First-principles data

[DD-RSH-CAM] YFI2 (P63/mmc), under biaxial strain of +1.5% in the (11-20) plane: calculated band gap = 4.50 eV
[DFT-r2SCAN] Ge2Si3 (R3m): calculated band gap = 0.73 eV
[DFT-HSE06] TaAu (P4/nmm), +1.2% uniaxial strain along [100]: calculated band gap = 0.00 eV
[DFT-HSE06] Ge2Sn7C (R3m): calculated band gap = 0.00 eV
[optB88-vdW] Tl3Cd2Cl7 (I4/mmm): calculated band gap = 2.36 eV
[HISS+SOC] SrMgAg2In2 (P-3m1), +1.5% shear, axes [1-100] and [0001]: calculated band gap = 0.00 eV
[DFT (LDA)] WAl5 (R-3c): calculated band gap = 0.00 eV
[DFT-HSE06] InAlN2 (R-3m), +3.6% biaxial strain in the (0001) plane, other dimensions held: calculated band gap = 2.35 eV [experiment: Al0.5In0.5N (alloy, wurtzite, P63mc): optical gap 2.56 eV (film, sputtered on sapphire, degenerate n-type 10^20-10^21 cm-3, Burstein-Moss shifted)]